First-principles data

* half-Heusler TiPtGe (F4̄3m), cobalt at the titanium position, 1/8 substitution: DFT-PBEsol (remark: doubtful: the moment doesn't fit the electron count, so bands are partly filled on this k-mesh) calculated highest occupied to lowest unoccupied eigenvalue gap 0.000 eV
* Ir₂Co₂NiAl₅, (110) film, thickness ≈ 8 Å, indexed as {101} in the underlying tetragonal cell: DFT (r2SCAN) near-Fermi-level density of states (DOS, window half-width ≈ 0.2 eV) 0.582 states/eV per atom
* (001) La₂Sb surface (P4/nmm), 9.0 Å thick: DFT-PBEsol workfunction 2.22 eV
* Zr₄Sn₈S₁₁ClSe₁₂ (P3m1): r2SCAN+D3(BJ) (remark: doubtful) calculated largest Eg near the Fermi energy 0.657 eV
* WAgCu (I4mm), (100) surface, 10.9 Å film: DFT (r2SCAN) workfunction 4.39 eV
* MgScIr₂Ga₂, (11-20) film, roughly 9 Å in thickness, outermost Ga sites occupied by Al: vdW-DF-cx workfunction 4.17 eV
* KInO₂ (R3̄m), zinc at the indium position, 1/7 substitution: PBEsol+D3(BJ) (remark: doubtful: it includes the strain energy of another functional's geometry) substitution energy E_sub 2.78 eV
* (110) Sr₃Bi₂O surface (Cmcm), 3.8 Å thick: r2SCAN+D3(BJ) calculated bandgap energy 0.00 eV
* CsCaMnCl₆ (C2), neutral copper interstitial, 27-atom simulation cell: DFT (r2SCAN) maximum displacement of a host atom from its unrelaxed position 1.544 Å
* (100) ZrVSb surface (I4/mmm), 8.0 Å thick: hybrid DFT (HSE06) workfunction 4.17 eV
* (001) LaZr₈ surface (I4/mmm), 4.5 Å thick: DFT-PBEsol (remark: doubtful) near-Fermi-level density of states (DOS, window half-width ≈ 0.2 eV) 1.083 states/eV per atom
* LaYO₃ (R3̄): DFT (r2SCAN) G_VRH 48.93 GPa, Young's modulus (Voigt–Reuss–Hill average) 129.9 GPa, stiffness matrix element C11 230.9 GPa, stiffness matrix element C12 125.1 GPa, stiffness matrix element C13 84.10 GPa, stiffness matrix element C33 139.9 GPa